MgScNO [Pbcm] (at 1.5 GPa) was studied in DFT-HSE06, where its longest distance from N to its first shell of neighbours equals 2.190 Å and its change in volume equals -0.973 %. Ni2Cu4Al [R3m] was studied in DFT-HSE06 (remark: doubtful), where its spin polarisation near the Fermi level equals -10.63 %.